Simulation summary

crystal, symmetry, case, theory, remark, M_tot per cell [μB], largest atomic spin magnetic moment [μB]
tetragonal Cs4LiFeBr8, "P4/mmm, No. 123", "neutral Br vacancy (next to 1 Li), 28-atom cell", DFT (PBEsol), "doubtful: the moment doesn't fit the electron count, so bands are partly filled on this k-mesh", 7.434, 3.136
monoclinic Sn3Ge2SiN8, "Pm, No. 6", "C substituting for N (site 8 of 8), 12.5% C", revPBE+D3(BJ), -, 1, 0.232
orthorhombic BaSi6N8, "Imm2, No. 44", "C substituting for N (site 1 of 3), 12.5% C", DFT (PBE), -, 1, 0.215
monoclinic Ge3Si3N8, "C2, No. 5", "C substituting for N (site 2 of 4), 1 in 16", LAK, -, 1, 0.403